Calculated properties

## a-InZnO (In:Zn = 1:3), O atom (bonded to 2 In and 2 Zn; to 2 In and 1 Zn without the defect; 3.83 Å from the defect) at interstitial H (charge +1; as a hydroxyl; nearest metals Zn at 2.3 Å, Zn at 2.4 Å, Zn at 2.5 Å, Zn at 2.8 Å and In at 3.3 Å)
r2SCAN results
remark: such values missed their lab check; a learned potential made the glass; includes a lasting rearrangement of the glass; the sign means little, as η is near 1
¹⁷O QCC (C_Q): -2.83 MHz
ηQ: 0.96

## amorphous InGaZnO4 of low density (4.75 g/cm³), O atom (bonded to 1 In and 2 Ga; 3.47 Å from the defect) at interstitial H (charge -1; as a hydroxyl; nearest metals In at 2.5 Å, Zn at 2.7 Å, Zn at 2.7 Å, In at 3.6 Å and Ga at 3.6 Å)
HSE06 on r²SCAN geometries results
remark: such values missed their lab check; a learned potential made the glass; metals trap two of the electrons, and in HSE06 such forms are almost never as stable as charge +1
¹⁷O QCC (C_Q): 6.18 MHz

## a-InGaO (In:Ga = 1:2), O atom (bonded to 1 In and 2 Ga at 1.82 to 2.19 Å), defect-free, melt-quenched sample 7
LAK on r²SCAN geometries results
remark: such values missed their lab check; a learned potential made the glass
¹⁷O QCC (C_Q): 4.62 MHz

## a-InGaO (In:Ga = 1:5), O atom (bonded to 1 In and 2 Ga at 1.84 to 2.05 Å), defect-free, melt-quenched sample 5
LAK on r²SCAN geometries results
remark: such values missed their lab check; a learned potential made the glass
¹⁷O QCC (C_Q): 5.03 MHz

## a-GaZnO (Ga:Zn = 2:1), O atom (neighbours Ga at 1.86 Å (which has 4 O), Ga at 1.87 Å (4 O), Ga at 1.92 Å (4 O); 3.98 Å from the defect) at an O vacancy holding one H (charge +1; as H on metal; the missing O was bonded to 2 Ga and 1 Zn; nearest metals Ga at 1.7 Å, Zn at 2.0 Å, Ga at 2.5 Å, Zn at 2.9 Å and Ga at 3.1 Å)
LAK on r²SCAN geometries results
remark: such values missed their lab check; a learned potential made the glass; includes a lasting rearrangement of the glass
¹⁷O QCC (C_Q): 5.25 MHz
ηQ: 0.36

## a-InGaZnO (In:Ga:Zn = 10:1:1), O atom (bonded to 1 In and 2 Ga; 3.81 Å from the defect) at an O vacancy with one H 2.3 Å away (charge -1; as H on metal; the missing O was bonded to 3 In; the metals nearest to the vacant site are In at 1.5 Å, In at 1.9 Å, In at 2.3 Å, In at 3.1 Å and In at 3.5 Å)
r2SCAN results
remark: such values missed their lab check; a learned potential made the glass; it may ionize in a larger cell; metals trap two of the electrons, and in HSE06 such forms are almost never as stable as charge +1
¹⁷O QCC (C_Q): 5.30 MHz
ηQ: 0.59

## a-InZnO (In:Zn = 1:5), O atom (bonded to 4 Zn; 2.67 Å from the defect) at an O vacancy (charge 0; the missing O was bonded to 1 In and 3 Zn; nearest metals In at 2.1 Å, Zn at 2.2 Å, Zn at 2.5 Å, Zn at 2.7 Å and Zn at 3.1 Å)
r2SCAN results
remark: such values missed their lab check; a learned potential made the glass; it may ionize in a larger cell
¹⁷O QCC (C_Q): -2.10 MHz
ηQ: 0.47

## amorphous In-Zn oxide (In:Zn = 2:1), O atom (bonded to 3 In and 1 Zn; 3.68 Å from the defect) at an O vacancy holding one H (charge +1; as H on metal; the missing O was bonded to 3 In; nearest metals In at 2.1 Å, In at 2.2 Å, In at 2.5 Å, Zn at 3.1 Å and Zn at 3.1 Å)
LAK on r²SCAN geometries results
remark: such values missed their lab check; a learned potential made the glass
¹⁷O QCC (C_Q): 3.52 MHz

## a-InGaZnO (In:Ga:Zn = 2:1:3), O atom (bonded to 3 In and 1 Zn at 2.04 to 2.26 Å), defect-free, melt-quenched sample 7
r²SCAN with semicore states results
remark: such values missed their lab check; a learned potential made the glass
¹⁷O QCC (C_Q): 3.50 MHz

## a-InGaZnO (In:Ga:Zn = 1:3:6), O atom (bonded to 1 Ga and 2 Zn; 3.59 Å from the defect) at an O vacancy holding one H (charge -1; as H on metal; the missing O was bonded to 1 Ga and 3 Zn; nearest metals Ga at 1.8 Å, Zn at 2.0 Å, Zn at 2.0 Å, Zn at 2.6 Å and In at 3.3 Å)
HSE06 on r²SCAN geometries results
remark: such values missed their lab check; a learned potential made the glass; it may ionize in a larger cell; metals trap two of the electrons, and in HSE06 such forms are almost never as stable as charge +1
¹⁷O QCC (C_Q): 5.61 MHz

## a-InZnO (In:Zn = 5:1), O atom (bonded to 2 In and 1 Zn; to 3 In and 1 Zn without the defect; 3.21 Å from the defect) at an O vacancy with one H 2.8 Å away (charge -1; as H on metal; the missing O was bonded to 2 In and 1 Zn; the metals nearest to the vacant site are In at 1.8 Å, Zn at 1.9 Å, In at 2.5 Å, Zn at 2.7 Å and In at 3.6 Å)
r2SCAN results
remark: such values missed their lab check; a learned potential made the glass; it may ionize in a larger cell; metals trap two of the electrons, and in HSE06 such forms are almost never as stable as charge +1
¹⁷O QCC (C_Q): 3.37 MHz
ηQ: 0.73

## amorphous In-Ga oxide (In:Ga = 2:1), O atom (bonded to 1 In and 2 Ga; 3.16 Å from the defect) at an O vacancy (charge +2; the missing O was bonded to 2 In and 1 Ga; nearest metals Ga at 2.1 Å, In at 2.3 Å, In at 2.4 Å, In at 3.4 Å and In at 3.6 Å)
HSE06 on r²SCAN geometries results
remark: such values missed their lab check; a learned potential made the glass
¹⁷O QCC (C_Q): 6.30 MHz

## a-InGaO (In:Ga = 1:1), O atom (bonded to 1 In and 2 Ga at 1.84 to 2.23 Å), defect-free, melt-quenched sample 7
LAK on r²SCAN geometries results
remark: such values missed their lab check; a learned potential made the glass
¹⁷O QCC (C_Q): 4.58 MHz

## a-GaZnO (Ga:Zn = 1:1), O atom (bonded to 2 Ga and 1 Zn; 2.48 Å from the defect) at interstitial H (charge -1; as H on metal; nearest metals Ga at 1.5 Å, Zn at 2.1 Å, Ga at 2.7 Å, Zn at 2.9 Å and Ga at 3.1 Å)
r2SCAN results
remark: such values missed their lab check; a learned potential made the glass; usually not the lowest form at this charge; includes a lasting rearrangement of the glass
¹⁷O QCC (C_Q): 5.18 MHz
ηQ: 0.61

## amorphous In-Ga-Zn oxide (In:Ga:Zn = 1:1:4), O atom (bonded to 1 In and 3 Zn; 3.44 Å from the defect) at an O vacancy (charge 0; the missing O was bonded to 4 Zn; nearest metals Zn at 1.6 Å, Zn at 1.9 Å, Zn at 1.9 Å, Zn at 3.0 Å and In at 3.6 Å)
HSE06 on r²SCAN geometries results
remark: such values missed their lab check; a learned potential made the glass; the sign means little, as η is near 1
¹⁷O QCC (C_Q): 2.77 MHz

## a-InGaZnO (In:Ga:Zn = 1:4:1), O atom (bonded to 2 Ga; 3.53 Å from the defect) at interstitial H (charge -1; as a hydroxyl; nearest metals Ga at 2.4 Å, In at 2.7 Å, Ga at 3.0 Å, Ga at 3.3 Å and Ga at 3.4 Å)
r2SCAN results
remark: such values missed their lab check; a learned potential made the glass; metals trap two of the electrons, and in HSE06 such forms are almost never as stable as charge +1; includes a lasting rearrangement of the glass
¹⁷O QCC (C_Q): -5.32 MHz
ηQ: 0.61

## a-InGaZnO (In:Ga:Zn = 1:2:1), O atom (bonded to 2 Ga and 1 Zn; 3.88 Å from the defect) at an O vacancy holding one H (charge -1; as H on metal; the missing O was bonded to 2 In, 1 Ga and 1 Zn; nearest metals Zn at 1.9 Å, In at 2.3 Å, In at 2.3 Å, Ga at 2.5 Å and In at 3.4 Å)
r2SCAN results
remark: such values missed their lab check; a learned potential made the glass; it may ionize in a larger cell; metals trap two of the electrons, and in HSE06 such forms are almost never as stable as charge +1
¹⁷O QCC (C_Q): 4.88 MHz
ηQ: 0.40

## a-InGaZnO (In:Ga:Zn = 4:2:3), O atom (bonded to 2 In and 1 Zn; 2.88 Å from the defect) at an O vacancy with one H 2.2 Å away (charge -1; as H on metal; the missing O was bonded to 1 In, 1 Ga and 2 Zn; the metals nearest to the vacant site are Zn at 1.4 Å, Ga at 1.5 Å, Zn at 2.0 Å, In at 2.4 Å and Zn at 3.4 Å)
r2SCAN results
remark: such values missed their lab check; a learned potential made the glass; it may ionize in a larger cell; metals trap two of the electrons, and in HSE06 such forms are almost never as stable as charge +1
¹⁷O QCC (C_Q): 4.43 MHz
ηQ: 0.42

## a-GaZnO (Ga:Zn = 1:2), O atom (bonded to 1 Ga and 2 Zn; 3.50 Å from the defect) at an O vacancy holding one H (charge -1; as H on metal; the missing O was bonded to 1 Ga and 3 Zn; nearest metals Zn at 1.7 Å, Ga at 1.9 Å, Zn at 1.9 Å, Zn at 2.0 Å and Zn at 3.5 Å)
HSE06 on r²SCAN geometries results
remark: such values missed their lab check; a learned potential made the glass; it may ionize in a larger cell; metals trap two of the electrons, and in HSE06 such forms are almost never as stable as charge +1
¹⁷O QCC (C_Q): 4.78 MHz

## amorphous In-Ga-Zn oxide (In:Ga:Zn = 2:3:1), O atom (bonded to 2 In and 1 Ga; 3.67 Å from the defect) at an O vacancy (charge 0; the missing O was bonded to 2 Ga and 1 Zn; nearest metals Ga at 1.6 Å, Ga at 1.7 Å, Zn at 2.7 Å, Ga at 3.4 Å and Zn at 3.5 Å)
r2SCAN results
remark: such values missed their lab check; a learned potential made the glass
¹⁷O QCC (C_Q): 5.09 MHz
ηQ: 0.33

## amorphous In-Zn oxide (In:Zn = 1:2), O atom (bonded to 2 In and 2 Zn; 3.48 Å from the defect) at interstitial H (charge +1; as a hydroxyl; nearest metals Zn at 2.3 Å, Zn at 2.4 Å, Zn at 2.5 Å, In at 2.6 Å and Zn at 2.7 Å)
HSE06 on r²SCAN geometries results
remark: such values missed their lab check; a learned potential made the glass; includes a lasting rearrangement of the glass; the sign means little, as η is near 1
¹⁷O QCC (C_Q): 1.48 MHz

## a-InGaZnO (In:Ga:Zn = 5:1:3), O atom (bonded to 4 In; 3.09 Å from the defect) at an O vacancy (charge +2; the missing O was bonded to 3 In and 1 Zn; nearest metals Zn at 2.2 Å, In at 2.4 Å, In at 2.5 Å, In at 2.6 Å and In at 3.0 Å)
HSE06 on r²SCAN geometries results
remark: such values missed their lab check; a learned potential made the glass
¹⁷O QCC (C_Q): 1.30 MHz

## am-In2O3, O atom (bonded to 4 In at 2.13 to 2.51 Å), defect-free, melt-quenched sample 7
LAK on r²SCAN geometries results
remark: such values missed their lab check; a learned potential made the glass
¹⁷O QCC (C_Q): 2.99 MHz

## a-InZnO (In:Zn = 1:1), O atom (bonded to 3 In and 1 Zn; 3.27 Å from the defect) at an O vacancy holding one H (charge +1; as H on metal; the missing O was bonded to 1 In and 2 Zn; nearest metals Zn at 1.8 Å, Zn at 1.9 Å, In at 2.4 Å, In at 3.4 Å and Zn at 3.5 Å)
HSE06 on r²SCAN geometries results
remark: such values missed their lab check; a learned potential made the glass
¹⁷O QCC (C_Q): 2.74 MHz

## a-InGaZnO (In:Ga:Zn = 3:1:1), O atom (bonded to 3 In and 1 Zn; 2.82 Å from the defect) at an O vacancy (charge 0; the missing O was bonded to 2 In and 2 Zn; nearest metals In at 1.6 Å, In at 1.8 Å, Zn at 2.3 Å, Zn at 2.5 Å and Zn at 3.2 Å)
HSE06 on r²SCAN geometries results
remark: such values missed their lab check; a learned potential made the glass; includes a lasting rearrangement of the glass
¹⁷O QCC (C_Q): -3.15 MHz

## amorphous In-Ga-Zn oxide (In:Ga:Zn = 3:2:1), O atom (bonded to 2 In, 1 Ga and 1 Zn; to 3 In and 1 Ga without the defect; 2.61 Å from the defect) at an O vacancy with one H 6.8 Å away (charge +1; as H on metal; the missing O was bonded to 2 In, 1 Ga and 1 Zn; the metals nearest to the vacant site are Zn at 1.9 Å, In at 1.9 Å, Ga at 2.3 Å, In at 2.5 Å and In at 3.4 Å)
LAK on r²SCAN geometries results
remark: such values missed their lab check; a learned potential made the glass; includes a lasting rearrangement of the glass; the sign means little, as η is near 1
¹⁷O QCC (C_Q): 3.07 MHz

## a-InGaZnO (In:Ga:Zn = 5:1:6), O atom (bonded to 1 In and 3 Zn; 2.86 Å from the defect) at an O vacancy with one H 2.4 Å away (charge -1; as H on metal; the missing O was bonded to 1 In and 2 Zn; the metals nearest to the vacant site are Zn at 1.5 Å, Zn at 1.6 Å, In at 2.4 Å, Zn at 2.8 Å and Zn at 2.9 Å)
HSE06 on r²SCAN geometries results
remark: such values missed their lab check; a learned potential made the glass; it may ionize in a larger cell; metals trap two of the electrons, and in HSE06 such forms are almost never as stable as charge +1
¹⁷O QCC (C_Q): 0.91 MHz

## a-InGaO (In:Ga = 3:1), O atom (bonded to 3 In and 1 Ga at 1.97 to 2.26 Å), defect-free, melt-quenched sample 5
LAK on r²SCAN geometries results
remark: such values missed their lab check; a learned potential made the glass
¹⁷O QCC (C_Q): 1.72 MHz

## a-InGaZnO (In:Ga:Zn = 3:1:2), O atom (neighbours In at 2.05 Å (which has 5 O), In at 2.09 Å (6 O), In at 2.13 Å (6 O); 2.41 Å from the defect) at interstitial H (charge -1; as H on metal; nearest metals Zn at 1.7 Å, In at 1.9 Å, In at 2.2 Å, In at 2.8 Å and In at 3.2 Å)
HSE06 on r²SCAN geometries results
remark: such values missed their lab check; a learned potential made the glass; usually not the lowest form at this charge
¹⁷O QCC (C_Q): 3.11 MHz
ηQ: 0.51

## a-GaZnO (Ga:Zn = 5:1), O atom (bonded to 3 Ga and 1 Zn at 1.91 to 2.39 Å), defect-free, melt-quenched sample 7
r²SCAN with semicore states results
remark: such values missed their lab check; a learned potential made the glass
¹⁷O QCC (C_Q): 2.84 MHz

## a-InGaZnO (In:Ga:Zn = 1:3:2), O atom (bonded to 1 In, 2 Ga and 1 Zn; to 2 Ga and 1 Zn without the defect; 2.50 Å from the defect) at an O vacancy holding two H (charge 0; as two H on metals; the missing O was bonded to 2 Ga and 2 Zn; nearest metals Zn at 1.9 Å, Ga at 2.0 Å, Ga at 2.1 Å, Zn at 2.4 Å and Zn at 3.4 Å)
HSE06 on r²SCAN geometries results
remark: such values missed their lab check; a learned potential made the glass
¹⁷O QCC (C_Q): -3.18 MHz

## amorphous Ga2O3, O atom (neighbours Ga at 1.83 Å (which has 4 O), Ga at 1.87 Å (4 O), Ga at 1.91 Å (5 O); 3.2 Å from the defect) at an O vacancy (charge +2; the missing O was bonded to 3 Ga; nearest metals Ga at 1.8 Å, Ga at 2.1 Å, Ga at 2.4 Å, Ga at 2.8 Å and Ga at 3.3 Å)
LAK on r²SCAN geometries results
remark: such values missed their lab check; a learned potential made the glass; the structure isn't a minimum in HSE06; includes a lasting rearrangement of the glass; the sign means little, as η is near 1
¹⁷O QCC (C_Q): 3.74 MHz
ηQ: 0.93